compound & symmetry & system & theory & remark & maximum zone-center phonon frequency (no LO-TO splitting) [cm⁻¹] \\
\hline
As5P3 & P3m1 & +1% uniaxial strain along [11-20] & rVV10 & without LO-TO splitting & 371 \\
K2SnCl2I4 & C2/m & - & HSE & without LO-TO splitting & 273 \\